Calculated properties

Compound & Symmetry & System & Functional & Remark & Effective mass of electrons [m_0] & experiment \\
\hline
La$_2$ScAl$_3$O$_9$ & Cmmm & - & GGA-PBE & - & 0.94 & - \\
Ge$_3$Sc$_2$Se$_3$Te$_3$ & C2/m & under 1 GPa & GGA-PBE & doubtful: the gap is so narrow that the bands may be inverted & 0.56 & - \\
Mg$_5$Zn$_2$O$_7$ & I4/mmm & - & GGA-PBE & - & 0.30 & - \\
rock-salt calcium selenide & Fm-3m & - & GGA-PBEsol & - & 0.37 & - \\
CuHgSBr & Pmma & +1% biaxial strain in the (100) plane & DFT-LDA & - & 0.33 & - \\
bixbyite In2O3 & Ia-3 & - & mBJ & - & 0.30 & electron mass 0.3 m_e (crystalline) \\
fluorite hafnium oxide & - & under 6 GPa & DFT-LDA & - & 0.78 & - \\
21R-SiC & R3m & +6.75% shear strain between [0001] and [1-100] & GGA-PBEsol & doubtful & 0.44 & unstrained SiC (phase not stated): electron mass 0.6 m_e \\